PET-OMAD-S (machine-learned potential) predicts that N₂NbTa (space group C2, No. 5) has a bulk elastic modulus of 305 GPa.
WC predicts that a (112̄0)-oriented HgS₃Zr surface (space group R3̄c, No. 167) (9.9 Å slab) (remark: doubtful: it includes the strain energy of another functional's geometry) has a surface energy per unit area of 0.61 J m-2.
DFT-PBEsol gives a (001)-oriented Mg₂O₃Zn surface (space group I4/mmm, No. 139) (12.7 Å slab) a surface energy per unit area of 0.96 J m-2.
DFT-r2SCAN predicts that cubic Li₂S has a formation enthalpy of -1.54 eV per atom. In experiments on Li2S (Fm-3m), the formation enthalpy is -446.9 kJ/mol, or -1.544 eV/atom (cubic, 298 K).
r2SCAN+rVV10 gives Cl₄N₄SnTiZr₂ (space group Fmm2, No. 42) a G_VRH of 30.00 GPa, a Young's modulus (Voigt–Reuss–Hill average) of 73.26 GPa, a highest zone-center phonon frequency of the computed cell of 793.4 cm^-1, an energy relative to the composition-weighted average of ZrTiN₂Cl₂ and ZrSnN₂Cl₂ in their Pmm2 forms of 0.429 meV/atom and a VRH Poisson's ratio of 0.221.
DFT-PBE predicts that AsCu₂ (space group P4/nmm, No. 129) has a cell parameter a of 3.824 angstrom, a lattice constant c of 5.936 angstrom, a ρ of 7.729 g/cm^3, an average nearest-neighbor distance of 2.486 angstrom and a minimum atomic pair distance r_min of 2.445 angstrom. In the lab, it shows a = 3.788, c = 5.942 Å (Cu2Sb type).
PET-OMAD-S (machine-learned potential) predicts that Mo3B2 (space group P4/mbm) has a formation enthalpy of -0.43 eV per atom.
HSE06@PBE predicts that a 2D slab of BiI₂S₂Sb (space group Pmc2₁, No. 26) (2-layer stack) has an ionization potential of 6.67 eV.